{"compound": "Ga₇Au₃La", "space_group": "R3̄c", "method": "r2SCAN", "unscreened Drude plasma frequency ħω_p [eV]": 3.43, "smallest principal Drude plasma energy ħω_p [eV]": 2.14, "lowest plasmon energy [eV]": 14.10, "LSPR quality factor −ε′/ε″ (λ = 633 nm)": 0.21, "solar absorptivity of the opaque material [%]": 34, "visible transmittance T_vis at a film thickness of 10 nm [%]": 14}
{"compound": "NaP4N7", "space_group": "Pmn21", "method": "r²SCAN + spin-orbit coupling", "r2SCAN band gap with spin-orbit coupling [eV]": 4.90}
{"compound": "MgLa₂H₈", "space_group": "Immm", "method": "r²SCAN shifted to the HSE06 gap", "refractive index in the long-wavelength limit": 2.40, "ε_inf": 5.76, "n at 589 nm": 2.57, "static electronic birefringence": 0.145, "birefringence at 589 nm": 0.226, "lowest photon energy with direct absorption coefficient α_dir ≥ 1 μm⁻¹ [eV]": 3.21}
{"compound": "Au₃Sr₂Ge₅", "space_group": "Ibam", "method": "r2SCAN", "Bader volume averaged over Sr sites [Å³]": 19.0, "Bader volume averaged over Au sites [Å³]": 25.7, "Bader volume averaged over Ge sites [Å³]": 20.2}
{"compound": "BaAl4Te7", "space_group": "Pmn21", "method": "r²SCAN+rVV10", "average Ba Bader charge [e]": 1.51, "average Al Bader charge [e]": 1.99, "average Te Bader charge [e]": -1.35}
{"compound": "RbCu3S2", "space_group": "C2/m", "method": "r2SCAN", "energy separation between the two highest valence bands [eV]": 0.03}
{"compound": "Y₆Ge₂Te₃Se", "space_group": "C2/m", "method": "r²SCAN+rVV10", "ρλ figure of merit along the worst transport axis [×10⁻¹⁶ Ω m²]": 33.8}
{"compound": "Sr2MgPd3Zn4", "space_group": "P-4m2", "method": "r2SCAN", "plasma energy [eV]": 4.97, "r.m.s. Fermi speed [×10⁵ m/s]": 6.60, "interconnect figure of merit ρλ [×10⁻¹⁶ Ω m²]": 14.4, "ωp,min [eV]": 4.68, "maximum Drude plasma frequency [eV]": 5.11, "ρλ along the most favorable axis [×10⁻¹⁶ Ω m²]": 13.1}